## Ba2TaSnO6 [P4/mmm, tetragonal], In at the Sn position, 1 in 4
GGA-PBE results
density of states within about 0.4 eV of the Fermi energy: 0.059 states/eV per atom

## In4NSb3 [P-4m2, tetragonal], Cd at the In position (next to 2 N), 25% Cd
LDA results
density of states within about 0.4 eV of the Fermi energy: 0.235 states/eV per atom

## NbNi3 [Pmmn, orthorhombic]
r²SCAN results
density of states within about 0.4 eV of the Fermi energy: 0.620 states/eV per atom

## GeSi9C2 [P1, triclinic], neutral Si-site vacancy (site 9 of 9), 24-atom cell
rev-vdW-DF2 results
density of states within about 0.4 eV of the Fermi energy: 0.220 states/eV per atom

## IrPt2Pd2Ni3Si4 [Pm, monoclinic]
GGA-PBE results
density of states within about 0.4 eV of the Fermi energy: 0.297 states/eV per atom
alloy formation enthalpy from the Pm parent compounds Pt3Pd2Ni3Si4 and Ir3Pd2Ni3Si4: -11.17 meV atom⁻¹

## Heusler LiPd2Ga, neutral Pd antisite on the Li site, 32-atom cell
GGA-PBE results
remark: doubtful
density of states within about 0.4 eV of the Fermi energy: 0.365 states/eV per atom

## Ta4CrW3N8 [P3m1]
GGA-PBEsol results
density of states within about 0.4 eV of the Fermi energy: 0.334 states/eV per atom
spin polarization ratio near the Fermi energy: 28.82 %
maximum local spin moment: 2.266 μB
alloy formation enthalpy from the P-6m2 parent compounds TaWN2 and TaCrN2: -41.68 meV atom⁻¹

## manganese disilicide (MnSi2) [I4/mcm, tetragonal], As at the Si position, 1 in 16
GGA-PBE results
density of states within about 0.4 eV of the Fermi energy: 0.699 states/eV per atom

## alpha-germanium
rSCAN results
density of states within about 0.4 eV of the Fermi energy: 0.017 states/eV per atom

## Fe3Co [P4/mmm, tetragonal], Mn at the Co position, 25% Mn
WC results
density of states within about 0.4 eV of the Fermi energy: 0.841 states/eV per atom
spin polarization ratio near the Fermi energy: 21.13 %
net spin magnetic moment per cell: 34.69 μB
maximum local spin moment: 2.441 μB

## Ti3Nb2Ru5 [P2/m, monoclinic]
r²SCAN results
density of states within about 0.4 eV of the Fermi energy: 0.731 states/eV per atom

## ScNbB4 [Pmmm], C substituting for B (site 2 of 2), 1 in 16
GGA-PBE results
density of states within about 0.4 eV of the Fermi energy: 0.168 states/eV per atom

## SnSi5Ge2C4 [Pm, monoclinic]
SCAN results
density of states within about 0.4 eV of the Fermi energy: 0.181 states/eV per atom

## Au5Cd8 [I-43m], neutral Cd vacancy (11-fold site), 26-atom cell
GGA-PBE results
remark: doubtful
density of states within about 0.4 eV of the Fermi energy: 0.307 states/eV per atom

## MoSiC2 [P63mc], neutral Mo vacancy, 32-atom cell
LDA results
density of states within about 0.4 eV of the Fermi energy: 0.409 states/eV per atom

## CoNi3Si4 [Pm, monoclinic], under +2% of biaxial strain in the (100) plane (on the ordered crystal's own axes)
LDA results
density of states within about 0.4 eV of the Fermi energy: 0.305 states/eV per atom

## WMo2C3 [P-6m2], neutral H interstitial, 24-atom cell
LAK results
density of states within about 0.4 eV of the Fermi energy: 0.140 states/eV per atom

## WTi3O8 [Cmmm, orthorhombic]
WC results
remark: doubtful
density of states within about 0.4 eV of the Fermi energy: 0.487 states/eV per atom

## NbSi6C7 [R3m], P substituting for Si (site 5 of 6), 4.17% P
GFN1-xTB (tight binding) results
density of states within about 0.4 eV of the Fermi energy: 0.245 states/eV per atom

## Ba8Bi2AsP [Amm2, orthorhombic]
rev-vdW-DF2 results
density of states within about 0.4 eV of the Fermi energy: 0.550 states/eV per atom
frequency of the highest optical mode at Γ in the computed cell: 153.3 cm⁻¹

## WVS4 [P-6m2], As substituting for S (next to 3 V), 25% As
GGA-PBEsol results
density of states within about 0.4 eV of the Fermi energy: 0.431 states/eV per atom
spin polarization ratio near the Fermi energy: 14.41 %
net spin magnetic moment per cell: 0.368 μB
maximum local spin moment: 0.335 μB

## rubidium (Rb) [Im-3m, cubic], substitutional K impurity, 1 in 32
r²SCAN results
density of states within about 0.4 eV of the Fermi energy: 0.871 states/eV per atom

## Sn4As3 [R-3m, rhombohedral], neutral Sn-site vacancy (6-fold site), 28-atom cell
r²SCAN results
density of states within about 0.4 eV of the Fermi energy: 0.328 states/eV per atom

## YBr [P-3m1], La substituting for Y, 25% La
r2SCAN+D3(BJ) results
density of states within about 0.4 eV of the Fermi energy: 0.975 states/eV per atom

## TaCo2Al [P4/mmm], Cu substituting for Co, 6.25% Cu
GGA-PBEsol results
density of states within about 0.4 eV of the Fermi energy: 0.708 states/eV per atom

## ruthenium (Ru) [Cmcm, orthorhombic]
GGA-PBE results
density of states within about 0.4 eV of the Fermi energy: 0.816 states/eV per atom

## HfZrTiN3 [P3m1, trigonal], neutral N-site vacancy (next to 3 Ti and 3 Zr), 24-atom cell
GGA-PBEsol results
density of states within about 0.4 eV of the Fermi energy: 0.379 states/eV per atom

## Sn2SiGe3 [P3m1, trigonal]
rev-vdW-DF2 results
density of states within about 0.4 eV of the Fermi energy: 0.078 states/eV per atom

## MgMo4Al [C2/m, monoclinic], neutral Al antisite on the Mg site, 36-atom cell
GGA-PBE results
density of states within about 0.4 eV of the Fermi energy: 0.723 states/eV per atom

## IrRhCu6 [P-6m2], neutral Rh-on-Cu antisite (site 1 of 2), 24-atom cell
GGA-PBEsol results
density of states within about 0.4 eV of the Fermi energy: 0.902 states/eV per atom

## NbAsP [C2/m, monoclinic], O at the P position, 1 in 12
GGA-PBE results
density of states within about 0.4 eV of the Fermi energy: 0.203 states/eV per atom

## Ti5Nb [P6/mmm, hexagonal]
r2SCAN+SOC results
density of states within about 0.4 eV of the Fermi energy: 1.151 states/eV per atom